DFT results

| crystal | system | method | remark | ¹¹⁵In nuclear quadrupole coupling constant (C_Q) [MHz] | asymmetry η_Q of the quadrupole coupling tensor |
|---|---|---|---|---|---|
| non-crystalline InGaZnO4 | In atom (bonded to 5 O; 3.04 Å from the defect) at interstitial H (charge -1; as a hydroxyl; nearest metals Ga at 2.5 Å, Zn at 2.7 Å, In at 3.0 Å, In at 3.2 Å and Zn at 3.6 Å) | r²SCAN | such values missed their lab check, which had only other elements; a learned potential made the glass; metals trap two of the electrons, and in HSE06 such forms are almost never as stable as charge +1; includes a lasting rearrangement of the glass | -354 | 0.52 |